Calculated properties

Q: What does r²SCAN+D3(BJ) give for tetragonal Ag2CuPS4 in No. 82?
A: The CBM effective mass is 0.23 m_0.

Q: What does TM give for orthorhombic Ba3Sr4O7 in No. 71?
A: The calculated VBM–CBM gap is 2.30 eV.